Calculated properties

Within r²SCAN with semicore states, a Zn atom (bonded to 4 O at 1.91 to 2.09 Å) in a-InGaZnO4 (low density, 5.24 g/cc) (defect-free, melt-quenched sample 1) (remark: such values missed their lab check; a learned potential made the glass) is found to have a quadrupole coupling C_Q of ⁶⁷Zn of -16.7 MHz.